{"formula": "bare non-crystalline InGaZnO4", "case": "C atom (in C2H6Ga; bonded to 3 H and Ga; C-Ga 1.96 Å) of reacted GaMe3 (split into C2H6Ga (on O) and CH3 (on Ga)), coverage 0.86 per nm²", "xc": "r2SCAN ΔSCF on r2SCAN+rVV10 geometries", "remark": "its lab check passed, but had no case like this; one small patch, and a learned potential made the glass; other products may be lower", "C 1s XPS peak position on a binding-energy scale zeroed at the adsorbate-free surface's vacuum level and calibrated with one measured line [eV]": 289.51}